Calculated properties

Crystal; Symmetry; Theory; Remark; Energy of mixing from Nb3Al and Nb3Sn in the Pm-3n structure [meV/atom]
Nb6AlSn; Pm-3, no. 200; WC; doubtful: it includes the strain energy of another functional's geometry; 7.462